Calculated properties

| formula | space group | theory | V/N [Å^3/atom] |
|---|---|---|---|
| Er2Ni2In | P4/mbm, tetragonal | r2SCAN meta-GGA | 19.1 |
| AcThPS3 | P2_1/m, monoclinic | r2SCAN meta-GGA | 23.6 |
| (CO2)(BrCl) | P2_1, monoclinic | r2SCAN+rVV10 | 20.9 |
| RbPd3As2 | Cmcm | r2SCAN+rVV10 | 21.6 |